Simulation summary

* bare Cu(111), reaction Ru(EtCp)(dmpd) → C14H19Ru* + H* (by C-H scission; Ru(EtCp)(dmpd) = (2,4-dimethylpentadienyl)(ethylcyclopentadienyl)ruthenium) at a full inhibitor layer of acetylacetone (enol) (bound by Hacac → C5H7O2* + ½ H2; 2.7 per nm²), less one molecule per cell,, 1.48 nm² cell, gas at 10 Pa: transition-state theory on r2SCAN+rVV10 (remark: not checked against measurements; assumes that the H is carried off; the inhibitors move aside, over an unknown barrier; with estimated vibrations) log₁₀ of the net reaction rate per surface site (s⁻¹) at 150 °C, side reactions ignored -4.0, log₁₀ of the net reaction rate per surface site (s⁻¹) at 250 °C, side reactions ignored -3.4, log₁₀ of the net reaction rate per surface site (s⁻¹) at 350 °C, side reactions ignored -3.0
* clean ruthenium (10-10) surface, reaction Hf(NMe2)4 → C8H23HfN4* + H* (by C-H scission; Hf(NMe2)4 = tetrakis(dimethylamido)hafnium) at a full inhibitor layer of (dimethylamino)trimethylsilane (bound by SiMe3(NMe2) → SiC5H14N* + ½ H2; 2.2 per nm²), less one molecule per cell,, 0.92 nm² supercell: r2SCAN+rVV10 (remark: not checked against measurements; crowded by its periodic images; its electronic state is in doubt; r2SCAN+rVV10's magnetism here may be an artefact) transition-state energy relative to the adsorbed state 0.44 eV
* amorphous HfO2 with 6.7 F per nm², Mo(CO)6 adsorbed, 1.19 nm² cell: transition-state theory on r2SCAN+rVV10 (remark: not checked against measurements; includes a rearrangement of the surface; one patch of a glass that a learned potential made; the slab has a lower form) k_B T² d ln k_des/dT for molecular desorption at 250 °C 0.86 eV, log10(ν_des / s⁻¹) for desorption of the intact molecule at 250 °C 17.6, base-10 logarithm of the rate constant for desorption of the intact molecule in s⁻¹ at 150 °C 7.3, base-10 logarithm of the rate constant for desorption of the intact molecule in s⁻¹ at 250 °C 9.3, base-10 logarithm of the rate constant for desorption of the intact molecule in s⁻¹ at 350 °C 10.6, base-10 logarithm of the rate constant for desorption of the intact molecule in s⁻¹ at 450 °C 11.5
* amorphous SiO2 film surface with an areal OH density of 4.1/nm², reaction O-H* + MoCl5 → O-MoCl4* + HCl at a full inhibitor layer of benzoic acid (bound by PhCOOH + OH* → C7H5O2* + H2O; 3.4 per nm²), 1.45 nm² supercell: optB88-vdW//r2SCAN+rVV10 (remark: not checked against measurements; one patch of a glass that a learned potential made; the slab has a lower form) ΔE, separated reactants → adsorbed products 0.21 eV, ΔE_rxn (separated reactants → separated products) 0.70 eV
* TiN(100) (clean surface), Mo(CO)6 adsorbed on a full inhibitor layer of benzenethiol (bound by PhSH → C6H5S* + ½ H2; 2.8 per nm²), less one molecule per cell,, 1.78 nm² supercell: transition-state theory on r2SCAN+rVV10 (remark: not checked against measurements; its electronic state is in doubt; with estimated vibrations) k_B T² d ln k_des/dT for molecular desorption at 250 °C 0.98 eV, log10(ν_des / s⁻¹) for desorption of the intact molecule at 250 °C 18.9, base-10 logarithm of the rate constant for desorption of the intact molecule in s⁻¹ at 150 °C 7.2, base-10 logarithm of the rate constant for desorption of the intact molecule in s⁻¹ at 250 °C 9.4, base-10 logarithm of the rate constant for desorption of the intact molecule in s⁻¹ at 350 °C 10.9